Calculated properties

amorphous Ga-Zn oxide (Ga:Zn = 1:5), O atom (bonded to 4 Zn at 1.95 to 2.08 Å), defect-free, quenched sample 2; r2SCAN with semicore states (remark: such values missed their lab check; a learned potential made the glass; the sign means little, as η is near 1); quadrupole coupling C_Q of ¹⁷O: 2.72 MHz
non-crystalline In–Ga–Zn oxide with [In]:[Ga]:[Zn] = 1:3:2, O atom (bonded to 1 In, 1 Ga and 1 Zn; 2.52 Å from the defect) at an O vacancy holding one H (charge -1; as H on metal; the missing O was bonded to 1 In, 1 Ga and 2 Zn; nearest metals Ga at 1.5 Å, Zn at 1.9 Å, Zn at 2.6 Å, In at 2.7 Å and Ga at 3.6 Å); HSE06 on r2SCAN geometries (remark: such values missed their lab check; a learned potential made the glass; it may ionize in a larger cell; metals trap two of the electrons, and in HSE06 such forms are almost never as stable as charge +1); quadrupole coupling C_Q of ¹⁷O: 5.54 MHz